Simulation summary

When the reaction O-SiI3* + NH3 → O-SiI2(NH2)* + HI (co-reactant's ligand exchange; following O-H* + SiI4 → O-SiI3* + HI; the grafted Si is bonded to one O of the surface) on (101) face of α-cristobalite (SiO2) bearing 4.9 single silanols (≡Si–OH) per square nanometre (1.63 nm² supercell) is calculated with HSE06-D3(BJ)//r²SCAN+rVV10 with a ωB97M-V cluster correction (remark: not checked against measurements), the adsorption energy before reaction (negative if bound) is -0.69 eV, the reaction energy (from the separated reactants to the separated products) is -0.05 eV, the reaction energy (from the separated reactants to the adsorbed products, before desorption) is -0.47 eV and the desorption energy of the gaseous product is 0.42 eV. When the etch step (*Si)2(*SiH)Si(OCH3) + HCl(g) → (*Si)2SiCl(OCH3) + *SiH2 (HCl breaking the Si-Si dimer bond) on H/Si(100)-(2×1) with H-Si-Si-H dimers (1.18 nm² surface cell) is calculated with HSE06-D3(BJ)//r²SCAN+rVV10 with a ωB97M-V cluster correction (remark: not checked against measurements), the adsorption energy before reaction (negative if bound) is -0.32 eV and the reaction energy (from the separated reactants to the product) is -1.12 eV. We ran HSE06-D3(BJ)//r²SCAN+rVV10 on the reaction GeH4(g) → GeH3* + H* (dissociative adsorption; GeH3 goes to the Al atom and H to the N atom) at two top atoms that face each other across a trough (bare Al and bare N) on clean AlN(10-10) (1.23 nm² cell) (remark: not checked against measurements) and found that its adsorption energy before reaction (negative if bound) is -0.69 eV and its reaction energy (from the separated reactants to the product) is -2.17 eV. When the reaction SiH(NMe2)3 → SiH(NMe2)2* + NMe2* (dissociative adsorption) on bare β-Si3N4(0001) (1.50 nm² supercell) is calculated with r²SCAN+rVV10 (remark: not checked against measurements), the adsorption energy before reaction (negative if bound) is -3.96 eV, the reaction energy (from the separated reactants to the product) is -2.72 eV and the reaction energy (from the separated reactants to the product, at the best site found) is -4.97 eV. When the etch step (*Si)3CH + CF3(g) → (*Si)3C• + CHF3(g) (CF3• taking H) on 4H-SiC(000-1) with a monolayer of H (one on each outermost C atom) (0.98 nm² surface cell) is calculated with HSE06-D3(BJ)//r²SCAN+rVV10 with a CCSD(T) cluster correction (remark: not checked against measurements; on the hexagonally stacked one of this polytype's two terraces), the adsorption energy before reaction (negative if bound) is -0.16 eV, the reaction energy (from the separated reactants to the separated products) is -0.32 eV, the reaction energy (from the separated reactants to the adsorbed products, before desorption) is -0.58 eV and the desorption energy of the gaseous product is 0.26 eV. We ran rev-vdW-DF2//r²SCAN+rVV10 on the etch step *AlF + *O + HCl(g) → *AlF-Cl + *O-H (HCl splitting its H-Cl bond) on fluorinated α-Al2O3(1-102) (8.2 nm⁻² terminal F, 8.2 nm⁻² bridging F) (at a site with one Al that starts bonded to O at 1.83, O at 1.85, O at 1.88, O at 1.94, O at 2.00 and F at 1.93 Å, 1.22 nm² cell) (remark: not checked against measurements; the surface is metastable, as it has a lower form) and found that its adsorption energy before reaction (negative if bound) is -0.28 eV. We ran ωB97M-V//r²SCAN+rVV10 on the reaction O-Ta(NtBu)(NEt2)2* + H2O → O-Ta(NtBu)(NEt2)(OH)* + HNEt2 (co-reactant's ligand exchange; following O-H* + Ta(NtBu)(NEt2)3 → O-Ta(NtBu)(NEt2)2* + HNEt2; the grafted Ta is bonded to one O of the surface) on OH-terminated amorphous Ta2O5 (4.7 OH/nm²) (1.27 nm² surface cell) (remark: not checked against measurements; one patch of a glass that a learned potential made; the starting surface has a lower form) and found that its adsorption energy before reaction (negative if bound) is -0.72 eV, its reaction energy (from the separated reactants to the separated products) is -0.35 eV, its reaction energy (from the separated reactants to the adsorbed products, before desorption) is -1.26 eV and its desorption energy of the gaseous product is 0.91 eV. We ran rev-vdW-DF2//r²SCAN+rVV10 on the etch step *Ga + *AsH2 + HBr(g) → *Ga-Br + AsH3(g) (HBr turning AsH2 into AsH3; once the site has reacted with 2 HBr) on bare (110)-oriented GaAs substrate (1.35 nm² surface cell) (remark: not checked against measurements) and found that its adsorption energy before reaction (negative if bound) is -0.65 eV, its reaction energy (from the separated reactants to the separated products) is -0.21 eV, its reaction energy (from the separated reactants to the separated products, at the best site found) is -0.59 eV and its reaction energy (from the separated reactants to the adsorbed products, before desorption) is -1.05 eV.